DFT results

Task: estimate the RPBE on rev-vdW-DF2 geometries result for single W atom on S-deficient freestanding monolayer 1H-TaS$_2$, one S atom removed from the top surface (remark: not checked against measurements; from below, a trap on the path costs more to leave).
Answer: barrier to pass through the sheet from where it lands (from above) 2.11 eV and barrier to pass through the sheet from where it lands (from below) 1.60 eV

Q: What does ωB97M-V//r²SCAN+rVV10 give for Hf(NEtMe)4 adsorbed on hydroxylated monoclinic ZrO2(-111), with 4.5 bridging OH per nm² (coverage 0.75 per nm², reacted: HfC12H33N4 (with H from the surface, on O and Zr)) (remark: not checked against measurements; other products may be lower)?
A: The reactive adsorption energy from the gas (negative if exothermic) is -2.81 eV.

Task: estimate the ωB97M-V//ωB97X-D3(BJ) result for VO$_2$Cl⁺ → O⁺ + VOCl in the gas phase (remark: not checked against measurements; unsure, as CCSD(T) disagrees; the double hybrid and the other functionals disagree).
Answer: dissociation energy at 0 K 7.53 eV

Q: What does transition-state theory on r²SCAN+rVV10 give for one CO2 molecule in amorphous silicon oxycarbide with 9% C and no H (modelled as Si42C10O64) (at one cell's bottleneck, in a ring of 6 Si, 2 C and 4 O atoms, centred 1.61 Å from the nearest atom of the undisturbed glass, closest contact O to O 2.32 Å) (remark: not checked against measurements; the glass is a bond-switching model; for the intact gas, which may also react with the glass; uncertain by an order of magnitude or more; a real film may be far more permeable)?
A: The log10 of the permeability in mol/(m s Pa) (that cell's, dilute gas, 200 °C) is -48.3, the log10 of the permeability in mol/(m s Pa) (that cell's, dilute gas, 400 °C) is -38.8 and the log10 of the permeability in mol/(m s Pa) (that cell's, dilute gas, 900 °C) is -29.1.

Q: What does HSE06-D3(BJ)//r²SCAN+rVV10 give for the etch step *AlF + *N + HF(g) + H2O(g) → *AlF-F + *N-H + H2O(g) (HF splitting its H-F bond over AlF and N, with H2O as the proton's relay) on AlN(10-10), with one F on each top Al and one H on each top N (0.93 nm² cell) (remark: not checked against measurements)?
A: The co-adsorption energy of both molecules before reaction (negative if bound) is -1.12 eV, the reaction energy (from the separated reactants to the separated products) is 1.62 eV, the reaction energy (from the separated reactants to the separated products, at the best site found) is 0.22 eV and the reaction energy (from the separated reactants to the adsorbed products, before desorption) is 1.00 eV.

Q: What does HSE06-D3//r²SCAN+rVV10 give for hexafluoroacetylacetone (enol) adsorbed on α-cristobalite SiO2(101) with 2.4 OSiMe3 and 2.4 OH per nm² (undissociated, 0.61 molecules/nm²) (remark: not checked against measurements; distant slab atoms move, so it may depend on the cell's size; one of several forms of this termination; at best metastable, as a reacted form is lower in r2SCAN+rVV10)?
A: The adsorption energy (negative if bound) is -0.53 eV.

Q: What does CCSD(T)//ωB97X-D3(BJ) give for CF$_3$CHO → CF$_3$ + HCO (gas phase) (parent molecule: trifluoroacetaldehyde) (remark: not checked against measurements)?
A: The bond dissociation energy at 0 K is 3.54 eV.

Q: What does scalar-relativistic LDA give for an isolated pair of neutral Fe and Zr atoms (lowest electronic state found, relative to the separate atoms) (remark: not checked against measurements)?
A: The interaction energy (1.2 Å apart) is 25.44 eV, the interaction energy (1.3 Å apart) is 10.95 eV, the interaction energy (1.4 Å apart) is 2.395 eV, the interaction energy (1.5 Å apart) is -2.429 eV, the interaction energy (1.6 Å apart) is -4.949 eV and the interaction energy (1.8 Å apart) is -6.406 eV.

Task: estimate the a collision-limit estimate on ωB97M(2)//PBE0-D3(BJ) result for the gas-phase reaction NbCl4(SH) → NbCl4 + SH (remark: not checked against measurements).
Answer: log10 of an upper bound on the high-pressure rate constant in s⁻¹ (200 °C) -6.0, log10 of an upper bound on the high-pressure rate constant in s⁻¹ (300 °C) -1.8 and log10 of an upper bound on the high-pressure rate constant in s⁻¹ (400 °C) 1.1

Q: What does PBEsol on rescaled r²SCAN geometries give for Cl bound to the Si vacancy in RuSi (ruthenium monosilicide) [Pm$\bar{3}$m] (Cl neighbouring 8 Ru and 6 Si, vacancy creation included, Cl from HCl precursor giving off H$_2$, Si removed to its elemental phase) (remark: not checked against measurements)?
A: The solution energy (without zero-point energy) is 4.83 eV and the solution energy (with zero-point energy from r2SCAN) is 4.82 eV.

Q: What does harmonic transition-state theory on r²SCAN+rVV10//rev-vdW-DF2 give for the surface reaction CH$_3$CHNHCH$_3$_ads → CH$_3$CNHCH$_3$_ads + H_ads on NiSi(111), Ni/Si termination (remark: the same calculation in rev-vdW-DF2 missed its lab check on barriers; the barrier may be too low, as DFT didn't follow the whole path)?
A: The log10 of the forward rate constant in s⁻¹ (200 °C) is 2.4, the log10 of the forward rate constant in s⁻¹ (300 °C) is 4.5, the log10 of the forward rate constant in s⁻¹ (400 °C) is 5.9 and the log10 of the backward rate constant in s⁻¹ (300 °C, per site at unit coverages) is 1.5.

Q: What does DFT (r2SCAN) give for an In atom (bonded to 5 O; 3.90 Å from the defect) at an O vacancy (charge +2; the missing O was bonded to 3 In; nearest metals In at 2.4 Å, In at 2.6 Å, In at 2.8 Å, In at 3.8 Å and In at 3.9 Å) in amorphous-phase In$_2$O$_3$ (remark: not checked against measurements; a learned potential made the glass; without the cell's charged background, about 0.2 eV higher per unit of positive charge; with the core hole its sign may differ)?
A: The initial-state In 1s binding-energy shift (relative to its element's mean in the defect-free film) is 0.78 eV and the initial-state In 1s binding-energy shift (relative to the same atom without the defect) is 0.25 eV.

Q: What does DFT (r2SCAN) give for an O vacancy binding two H atoms in amorphous In-Ga-Zn-O (In:Ga:Zn = 4:2:3) (remark: a learned potential made the glass; not checked against measurements; the RPA puts such levels lower in energy)?
A: The standard deviation over sites of the transition level (+2/0) is 0.11 eV and the standard deviation over sites of the transition level (+2/0, after any downhill hop at each charge) is 0.20 eV.

Q: What does RPBE on rescaled r²SCAN geometries give for N bound to the Al vacancy in TiAl$_3$ (titanium trialuminide) [I4/mmm] (lowest-energy Al site, N coordinated by 3 Al and 2 Ti) (remark: not checked against measurements)?
A: The binding energy of interstitial N to the vacancy (positive if they attract, without zero-point energy) is 0.97 eV and the binding energy of interstitial N to the vacancy (positive if they attract, with zero-point energy from r2SCAN) is 0.97 eV.

Task: estimate the DFT (r2SCAN) result for a Zn atom (bonded to 4 O; 3.30 Å from the defect) at an O vacancy holding one H (charge +1; as H on metal; the missing O was bonded to 2 In and 1 Ga; nearest metals Ga at 1.9 Å, In at 2.3 Å, In at 2.6 Å, Zn at 2.8 Å and In at 3.1 Å) in a-InGaZnO$_4$ (cooling rate 270 K/ps) (remark: not checked against measurements; a learned potential made the glass; without the cell's charged background, about 0.2 eV higher per unit of positive charge; with the core hole its sign may differ).
Answer: initial-state Zn 1s binding-energy shift (relative to its element's mean in the defect-free film) 0.70 eV and initial-state Zn 1s binding-energy shift (relative to the same atom without the defect) 0.07 eV

Task: estimate the RPBE + transition-state theory with r²SCAN vibrations result for an adsorbed Si atom on Si/Zr-terminated ZrSi(111) (CrB structure) (unreconstructed surface, lowest-energy termination) (remark: the same calculation in r2SCAN missed its lab check on pure metals' adatoms; the path runs obliquely to this direction).
Answer: log10 of the defect's own diffusion coefficient in cm²/s at 300 °C (across [1-10]) -8.6, log10 of the surface mass-transport diffusivity δD in cm³/s at 100 °C (across [1-10], stoichiometric crystal) -25.0, log10 of the surface mass-transport diffusivity δD in cm³/s at 300 °C (across [1-10], stoichiometric crystal) -19.6 and log10 of the surface mass-transport diffusivity δD in cm³/s at 400 °C (across [1-10], stoichiometric crystal) -18.1

Q: What does DFT (r2SCAN) give for Si$_3$Ge (P-4m2) containing 1.5×10²¹ C atoms/cm³ in place of 12.5% of the Ge atoms (ordered alloy phase, periodic dopants in the neutral charge state, undoped r2SCAN lattice vectors, spin-orbit effects omitted) (remark: not checked against measurements)?
A: The computed band gap of the undoped host is 0.553 eV and the computed gap between the doped cell's filled and empty bands (at the sampled k-points) is 0.559 eV.

Q: What does rev-vdW-DF2 give for cubic trizinc dinitride?
A: The highest phonon frequency, without LO-TO splitting is 575 cm-1, the zero-point energy is 0.049 eV/atom and the vibrational entropy at 298 K per mole of formula units is 134.3 J/(mol K).

Task: estimate the ωB97M-V//ωB97X-D3(BJ) result for the gas-phase dissociation GeCl2(OMe2)⁺ → GeCl2⁺ + Me2O (remark: not checked against measurements).
Answer: dissociation energy at 0 K 2.12 eV

Task: estimate the DFT (PBEsol) result for Ge-doped anatase TiO$_2$ (7 Ge replacing Ti per 8 f.u.) (single stress-free SQS cell, P$\bar{4}$2m) (remark: not checked against measurements).
Answer: lowest zone-center optical phonon (24-atom cell, no LO-TO splitting) 89 cm-1 and highest zone-center optical phonon (24-atom cell, no LO-TO splitting) 808 cm-1

Q: What does transition-state theory on r²SCAN+rVV10 give for the reaction B-C + H2O → B-OH + H-C of one molecule with one B-C bond in amorphous Si$_{28}$B$_{24}$N$_{54}$C$_8$H$_{10}$ cell representing SiBCN with 8 at.% H (at one representative 1.55 Å B–C bond, attacked B coordinated by 2 N and 1 C, leaving C by 2 B and 2 Si at 99°, 111° and 118° to that bond) (remark: not checked against measurements; the glass is a bond-switching model; this glass's gap and easiest reactions may be those of defects; no tunnelling or back reaction)?
A: The log10 of the rate constant in s⁻¹ (once the molecule is beside the bond, 400 °C) is -2.7, the log10 of the rate per bond in s⁻¹ (in equilibrium with the gas at 1 bar, 400 °C) is -5.5, the log10 of the rate constant in s⁻¹ (once the molecule is beside the bond, 900 °C) is 3.5 and the log10 of the rate per bond in s⁻¹ (in equilibrium with the gas at 1 bar, 900 °C) is -1.0.

Q: What does B3LYP-D4/C-PCM give for the second intermediate in the aqueous cleavage of the Si-O bond of SiF3-OSiH3 (a cluster model of SiO2) by H3PO4 with H3O⁺ (3 further explicit waters, etchant at 1 mol/L, its parts already together, associative path; at this point: adduct)?
A: The Si-O distance (bond to the leaving group) is 1.835 Å.

Task: estimate the r²SCAN+rVV10 result for BF$_3$ adsorption on the pristine TiN(111) slab with Ti termination (undissociated, 1.08 molecules/nm²) (remark: the slab's magnetism is unchecked; the slab's magnetism is probably much exaggerated).
Answer: deformation energy of the surface 0.05 eV, deformation energy of the adsorbate 1.94 eV, interaction energy of the deformed adsorbate and surface -3.80 eV, nonlocal dispersion term of the adsorption energy -0.24 eV, zero-point energy change on adsorption -0.01 eV and highest harmonic wavenumber of the adsorbate 989 cm-1

Task: estimate the transition-state theory on HSE06-D3(BJ)//r²SCAN+rVV10 result for the reaction C2H2(g) → C2H2* (addition to dangling bonds; one C atom bonds to each site) at the two atoms of one dimer (bare Ge and bare Ge) on clean Si(001)-2×1 (2.36 nm² cell) (remark: r2SCAN+rVV10 missed its lab check on barriers).
Answer: log10 of the rate constant of crossing the barrier in s⁻¹ (from the adsorbed state, 800 °C) 10.6 and log10 of the rate constant of crossing the barrier in s⁻¹ (from the adsorbed state, 1000 °C) 10.8

Q: What does r²SCAN+rVV10 give for wurtzite GaN with 2.08% Li and 4.17% Zr on the cation sublattice (zero stress, single Ga$_{45}$Zr$_2$LiN$_{48}$ SQS, lowest-energy unconstrained switching path found, 48 f.u. reversed)?
A: The volume per cation site (at the transition state) is 23.49 Å³, the c/a ratio (at the transition state) is 1.639 and the computed band gap (at the transition state) is 1.93 eV.

Task: estimate the r²SCAN+rVV10 result for the P21/c monoclinic phase of HfO$_2$ with Er dopants at 6.25% of cation sites and charge-neutralizing O vacancies at 1.56% of sites (Hf$_{30}$Er$_2$O$_{63}$ SQS supercell, one configuration, matched to the polar phase's (111) plane at -2% biaxial strain, own lowest-energy orientation) (remark: not checked against measurements; the monoclinic phase is strongly distorted).
Answer: mean static permittivity (at fixed strain) 21.0, static permittivity normal to the film (at fixed strain, with its long axis at about 55° to the film's normal, its twofold axis at about 55° to the film's normal and the normal within its acute angle) 21.3, mean optical permittivity 4.54, lowest principal static permittivity (at fixed strain) 16.2, middle principal static permittivity (at fixed strain) 20.4 and highest principal static permittivity (at fixed strain) 26.2

Q: What does ωB97M-V without VV10//ωB97X-D3(BJ) give for gaseous AlCl(OMe) (name: chloro(methoxo)aluminium) (remark: not checked against measurements)?
A: The mean static electronic polarizability is 9.40 Å³.

Task: estimate the r²SCAN+rVV10 result for one HF molecule in hydrogenated amorphous carbon with 36 atomic percent hydrogen (simulated as C$_{96}$H$_{54}$) (passing through the 21-membered carbon ring at one cell's bottleneck, centered 1.37 Å from the nearest atom of the glass before gas insertion, closest approach H to H 1.56 Å) (remark: not checked against measurements; the glass is a bond-switching model).
Answer: barrier to permeation (highest point of the easiest path through the glass, relative to the free gas) 0.52 eV, barrier to diffusion (highest point of the easiest path through the glass, relative to the lowest site) 1.15 eV and zero-point correction to the barrier to permeation 0.06 eV

Q: What does PBE0-D3(BJ) on r²SCAN+rVV10 geometries give for one NO molecule in organosilicate glass (SiCOH) with CH3/Si = 1/3 (Si$_{30}$C$_{10}$O$_{55}$H$_{30}$ model) (at the migration bottleneck of one glass model, centred 1.66 Å from the nearest atom before gas insertion, tightest contact 2.18 Å from guest N to host H) (remark: not checked against measurements; the glass is a bond-switching model; the search can miss sites where the gas takes an electron or reacts; the barrier is only a lower bound for its path; the top is approximate, as no saddle converged)?
A: The barrier to permeation (highest point of the easiest path through the glass, relative to the free gas) is 0.41 eV and the barrier to diffusion (highest point of the easiest path through the glass, relative to the lowest site) is 0.65 eV.

Q: What does PBEsol ΔSCF on r²SCAN geometries give for interstitial N in HfZrO4 [Pc] (polar orthorhombic phase, Hf and Zr in alternate (001) planes, charge +1, atom: Hf with 6 O at 2.06 to 2.24 Å and 1 N at 2.17 Å, 2.2 Å from the defect) (remark: such values missed their lab check, which had only other elements; the frozen core may make Hf's shifts 10 to 20% too large)?
A: The core-level Hf 4f binding-energy shift (relative to the perfect crystal) is -0.11 eV.

Q: What does HSE06 on r²SCAN geometries give for an O atom (bonded to 1 In and 3 Zn; 3.41 Å from the defect) at interstitial H (charge +1; as a hydroxyl; nearest metals Zn at 2.5 Å, Zn at 2.5 Å, Zn at 2.5 Å, Zn at 2.6 Å and Zn at 2.7 Å) in amorphous oxide of In and Zn in the atomic ratio 1:5 (remark: such values missed their lab check; a learned potential made the glass)?
A: The quadrupole coupling C_Q of ¹⁷O is -2.57 MHz.

Q: What does hybrid DFT (HSE06) give for the N–vacancy complex (N$_\text{O}$–V$_\text{O}$) in beta-gallium sesquioxide (charge 0, spin 1/2, on the O site with 3 Ga at a mean 1.91 Å and the O site with 4 Ga at a mean 2.01 Å, about Cs symmetry, nucleus: O with 3 Ga at 1.84 to 1.96 Å, 3.52 Å from the atom with the most spin, mean of 2 alike) (remark: this charge is never the stable one)?
A: The net p spin on the atom (in its PAW sphere) is 0.007 electrons.